Compound  Theory  Remark  Bond dissociation energy at 0 K [eV]
the gas-phase dissociation TiCl4(NMe3) → TiCl3(NMe3) + Cl  r2SCAN-D4//ωB97X-D3(BJ)  not checked against measurements  3.41